DFT results

crystal & case & theory & remark & Δn_s in the atomic sphere relative to the same atom without the defect \\
\hline
InGaZnO4 in the amorphous state & Ga atom (with a share of the trapped electrons; neighbours O at 1.84, 1.97 and 2.02 Å; nearest metal Zn at 2.58 Å; 1.48 Å from the defect) at an O vacancy holding one H (charge -1; as H on metal; the missing O was bonded to 1 In and 2 Ga; nearest metals Ga at 1.5 Å, Zn at 1.6 Å, Zn at 2.3 Å, Ga at 2.5 Å and Ga at 3.0 Å) & r2SCAN & a learned potential made the glass; metals trap two of the electrons, and in HSE06 such forms are almost never as stable as charge +1 & 0.13 \\